diamond cubic elemental silicon in Fd-3m, Vac_Si, charge -1, spin 1/2, about C2v symmetry, nucleus: Si with 4 Si at 2.36 to 2.40 Å, 2.4 Å from the atom with the most spin, mean of 2 alike by HSE (remark: not the lowest state that a search found; the ground state is unsure; the isotropic part lacks core polarization) -> weakest principal silicon-29 hyperfine coupling -33.8 MHz, ²⁹Si hyperfine parameter A2 (principal values ordered by magnitude) -35.7 MHz, ²⁹Si principal hyperfine coupling constant of largest magnitude -51.8 MHz